Computed values

DFT (r2SCAN) run on ordered In0.6Al0.4As0.2Sb0.8 (11-20) [R3m], 6.7 Å thin film (remark: doubtful: it includes the strain energy of another functional's geometry) finished: surface energy = 0.50 J/m^2
MACE-MPA-0 (machine-learned potential) run on RuNiSi4 (100) [C2/m], 6.3 Å thin film finished: surface energy = 1.23 J/m^2
r2SCAN+rVV10 run on MoIr (10-10) [R-3m], 5.5 Å thin film (remark: doubtful: it includes the strain energy of another functional's geometry) finished: surface energy = 3.22 J/m^2
PET-MAD-S 1.6 (machine-learned potential) run on Ga3AsSb2 (010) [Imm2], 6.3 Å thin film finished: surface energy = 0.59 J/m^2
DFT (PBE) run on alumina (Al2O3) [Pnnm], (010) face, 14.6 Å thin film finished: surface energy = 1.57 J/m^2; vs expt.: Al2O3 (phase not stated): mean surface energy = 0.905 J/m² (face)
PET-OMat-S (machine-learned potential) run on indium (In) [P63/mmc], (10-10) face, 5.7 Å thin film finished: surface energy = 0.29 J/m^2; vs expt.: In (I4/mmm): mean surface energy = 0.63 J/m² (generally measured just below the melting point)
DFT (PBE) run on ScHfRu2 [P4/mmm], (110) surface, 9.1 Å film finished: surface energy = 2.19 J/m^2
DFT (LDA) run on MgFe2O3 [I4/mmm], (001) surface, 6.4 Å film (remark: doubtful: it includes the strain energy of another functional's geometry) finished: surface energy = 1.48 J/m^2
DFT (PBEsol) run on ordered In0.8Al0.2Sb (010) [Cm], 6.9 Å thin film finished: surface energy = 0.49 J/m^2
DFT (LDA) run on Zr4PtZn (100) [C2/m], 16.1 Å thin film (remark: doubtful: the cell's symmetry or starting geometry may have kept it from a lower structure) finished: surface energy = 2.26 J/m^2
MACE-MPA-0 (machine-learned potential) run on AlNbN2 (11-20) [R-3m], 4.3 Å thin film finished: surface energy = 2.29 J/m^2
DFT (PBEsol) run on R-niobium pentoxide (110) [C2/m], 7.3 Å thin film finished: surface energy = 0.63 J/m^2
DFT (LDA) run on Nb [Im-3m], (111) surface, 10.5 Å film (remark: doubtful: it includes the strain energy of another functional's geometry) finished: surface energy = 2.71 J/m^2; vs expt.: Nb (Im-3m): mean surface energy = 2.21 J/m² (at melting point, in vacuum, zero creep)
DFT (PBEsol) run on magnesium titanate (MgTiO3) [C2/m], (001) face, 12.7 Å thin film finished: surface energy = 0.63 J/m^2
DFT (PBE) run on orthorhombic CoTe2 [Pnnm], (001) surface, 7.8 Å film finished: surface energy = 0.54 J/m^2
DFT (PBEsol) run on rock-salt scandium monosulfide (001) [Fm-3m], 7.7 Å thin film finished: surface energy = 0.59 J/m^2